Calculated properties

PBEsol gives a (100) thin film of TaZrN (~8 Å thick, outermost Zr replaced by Hf) an electron work function of 4.0 eV.
PBEsol predicts that a neutral sulfur vacancy (V(S)) in NdS (Fm3̄m) (supercell of 32 atoms) has an average outward relaxation of the first-neighbor shell around the defect of 0.030 Å and a maximum host-atom displacement of 0.030 Å.
PBE predicts that CoFe (P21/m) has a cell parameter a of 2.473 Å, a length of lattice vector b of 4.012 Å, a c of 4.702 Å, a ρ of 8.312 g/cm³, a nearest-neighbor distance averaged over all atoms of 2.431 Å and an angle β between the conventional lattice vectors a and c of 100.5 degrees. Measurements on CoFe (wairauite, Pm-3m) find a density of 8.2 g/cm³.
PBE gives SrMg₂Ag (P4/mmm) a density of states within about 0.4 eV of the Fermi energy of 0.574 states/eV per atom.
PBEsol predicts that Na substituting for Mg in MgGaAlO4 (Imma) (1 in 4) has a total spin moment per cell of 1 Bohr magnetons and a max. atomic spin moment ms of 0.136 Bohr magnetons.
PBE predicts that the (010) surface of YIn2GaN4 (Cm) (5.4 Å film) has a conduction band minimum below the vacuum level of 3.9 eV.
r2SCAN gives the ZrTaC₂(110) surface (P4/mmm) (film 9.1 angstroms in thickness) a calculated band gap of 0.0 eV.
r²SCAN+rVV10 gives a neutral arsenic-on-platinum antisite (As(Pt)) in PtAs₂ (P3̄m1) (27-atom supercell, As-rich conditions) (remark: doubtful: it includes the strain energy of another functional's geometry) an E_form of 0.5 eV.
r2SCAN gives a (0001) thin film of Ni (~10 Å thick) a density of states within about 0.2 eV of the Fermi energy of 1.478 states/eV per atom, a spin polarisation of the electronic states near the Fermi level of -80.49 % and a max. atomic spin moment ms of 0.812 Bohr magnetons.
PBEsol predicts that B1 RbCl has a ⟨ε∞⟩ of 2.393, a static refractive index n(0) averaged over directions of 1.547 and an optical anisotropy Δn (ne − no) of 0.000. In the lab, it shows an electronic permittivity of 2.19 (rock-salt, square of optical refractive index) and a refractive index of 1.493 (cubic, at 589 nm, 298 K).
PET-OMat-S (machine-learned potential) predicts that InGa₂Al₂Sb₅ (Cm) has a B0 of 43 GPa.
PBEsol gives a neutral cadmium vacancy (V(Cd)) in CdZnO₂ (P4/mmm) (32-atom host supercell, chemical potentials taken from the elemental phases) an E_form of 3.3 eV.
r2SCAN gives the (110) surface of CoPtAgAl (F-43m) (6.4 Å film) (remark: doubtful) a density of states within about 0.2 eV of the Fermi energy of 0.464 states/eV per atom and a max. atomic spin moment ms of 1.816 Bohr magnetons.
PBE predicts that the C49 TiSi₂(100) surface (film 7.0 angstroms in thickness) (remark: doubtful: it includes the strain energy of another functional's geometry) has a surface formation energy of 1.9 J/m2.
PBE gives a (001) thin film of Rh (~12 Å thick, outermost Rh replaced by Pt) a nearest-neighbor distance averaged over all atoms of 2.695 Å, a geometric thickness (center to center of the outermost atoms) of 9.600 Å and a substituent–host NN distance in the slab of 2.728 Å.
HSE06 gives a (110) thin film of TiSnS₄ (film thickness ~8 Å, plane indexed on the ordered lattice, Te replacing the outermost S atoms) a conduction band minimum below the vacuum level of 5.2 eV.